[r²SCAN+rVV10] a shorted capacitor of wurtzite Zn0.67Mg0.33O (0001) between N-ended MoN(0001) electrodes, 8 cation planes thick, ordered alloy with zigzag chains of the rarer cation, NiAs-type MoN strained to fit the film, abrupt single-domain model (remark: not checked against measurements; an electrode reconstructed): perpendicular strain ε⊥ at the centre of the film, measured from bulk with the same in-plane lattice = -0.3 %
[r²SCAN+rVV10] shorted metal/Zn0.67Mg0.33O/metal structure ((0001)-oriented wurtzite film, Hf(0001) electrodes), 8 cation planes thick, ordered alloy with zigzag chains of the rarer cation, hcp Hf strained to fit the film, single domain (remark: not checked against measurements; an interface reacted): perpendicular strain ε⊥ at the centre of the film, measured from bulk with the same in-plane lattice = 0.1 %